## aqueous oxidation of the Si-Si bond of Si(OSiH3)(SiH3)(OH)-SiH3 (a cluster model of silicon with oxygen) by HO2⁻, 3 further explicit waters, etchant at 1 mol/L, multistep oxidation
ωB97M-V/C-PCM//B3LYP-D4 results
remark: this method missed its lab check
G(reactant complex) − G(separated reactants) at 25 °C: -20.4 kJ/mol
ΔG of TS1 for Si-O bond formation at 25 °C with respect to the separate reactants: 7.9 kJ/mol
Gibbs free energy of the intermediate (adduct) relative to the separated reactants at 25 °C: -20.0 kJ/mol
Gibbs free energy change from the separate reactants to transition state 2 (Si–O bond formation, Si–Si and O–O bond rupture, H transfer) at 25 °C: 3.2 kJ/mol
ΔG of the product complex vs. separated reactants (25 °C): -568.9 kJ/mol

## bixbyite indium(III) oxide [Ia3̄], K-for-In substitution, S6-symmetric In site, charge -2
PBEsol results
remark: rough, as an atom is too loosely held to be harmonic
harmonic potassium–oxygen stretch constant for the 6 closest oxygen atoms: 2.5 eV/Å²

## gas-phase addition Ta((CH3)3CN)(N(CH3)2)3 + SiH4 → TaH(SiH3NC(CH3)3)(N(CH3)2)3
ωB97X-D3(BJ) results
Hirshfeld partial charge on the Ta atom of the first reactant: 0.67 e
length of the silicon–hydrogen bond that reacts in the second reactant: 1.48 Å
Mayer bond order in reactant 2 of the Si–H bond involved in the reaction: 0.96
charge on the silicon centre in the second reactant by Hirshfeld partitioning: 0.29 e

## gas-phase dissociative ionization e⁻ + SiMe2(vinyl) → SiMe2 + C2H3⁺ + 2 e⁻
ωB97M-V//ωB97X-D3(BJ) results
remark: not checked against measurements
0 K thermochemical threshold energy: 11.45 eV

## amorphous 1:4:1 indium-gallium-zinc oxide, Zn atom (bonded to 4 O; 2.99 Å from the defect) at an O vacancy (charge +2; the missing O was bonded to 1 In and 2 Ga; nearest metals Ga at 1.7 Å, Ga at 2.1 Å, In at 2.8 Å, Zn at 3.0 Å and Ga at 3.4 Å)
r2SCAN results
remark: such values missed their lab check; a learned potential made the glass; the sign means little, as η is near 1
⁶⁷Zn quadrupole coupling constant (C_Q): 24.0 MHz
electric field gradient asymmetry parameter: 0.97

## gaseous Al(C5Me5), name: (pentamethylcyclopentadienyl)aluminium
ωB97X-D3(BJ) results
charge on the Al atom from Hirshfeld population analysis (HPA): 0.04 e
Hirshfeld charge on the pentamethylcyclopentadienyl ligand: -0.04 e

## alpha-quartz silica [P3₂21], As-for-Si substitution complexed with a Ga-for-Si substitution, charge 0, atom: As with 4 O at 1.65 to 1.70 Å, part of the defect
r2SCAN ΔSCF results
remark: such values missed their lab check
ΔE_B(As 3d) relative to As_Si (q = +1): -1.35 eV
As 3d BE shift due to initial-state effects, relative to the As-on-Si defect at q = +1: -1.36 eV
As 3d XPS shift due to final-state effects (referenced to arsenic substituting for silicon in the +1 charge state): 0.01 eV

## B33 ZrAl, (001) top surface, current in that plane and perpendicular to [100], single crystal with fully diffuse surfaces
r2SCAN + a Boltzmann size-effect model results
remark: not checked against measurements; its bulk resistivity comes from a calculation that missed its lab check
line resistivity at 295 K (5 nm CD, aspect ratio 1): 100 μΩ-cm
line resistivity at 295 K (10 nm CD, aspect ratio 1): 73.7 μΩ-cm
line resistivity at 295 K (20 nm CD, aspect ratio 1): 61.0 μΩ-cm

## elementary step CH₃CH₂CH₂C* → CH₃CH₂CHC* + H* at the Ni/Si-terminated (111) surface of NiSi
rev-vdW-DF2 results
remark: this method missed its lab check
forward barrier E_a,fwd, referenced to the adsorbed reactant: 0.72 eV

## gas-phase reaction SiH3Et → SiH3 + Et
a collision-limit estimate on ωB97M-V//PBE0-D3(BJ) results
remark: not checked against measurements
upper-bound log10 k(p→∞) at 200 °C, with k in s⁻¹: -20.4
upper-bound log10 k(p→∞) at 300 °C, with k in s⁻¹: -13.5
upper-bound log10 k(p→∞) at 400 °C, with k in s⁻¹: -8.7

## low-density amorphous InGaZnO₄ (4.75 g/cm³), O atom (bonded to 1 In, 2 Ga and 1 Zn at 1.88 to 2.27 Å), defect-free, quenched sample 5
LAK on r2SCAN geometries results
remark: such values missed their lab check; a learned potential made the glass
oxygen-17 quadrupolar coupling C_Q: -2.89 MHz

## interstitial H in amorphous In-Ga-Zn oxide (In:Ga:Zn = 1:1:2), 162-atom sample no. 1, Fermi level at the conduction band minimum, against ½H2
HSE06 (relaxed in HSE06) results
remark: a learned potential made the glass; the activation energy is too high, to judge by measurements
sum of the lowest formation energy and the long-range migration barrier, charge +1: 0.36 eV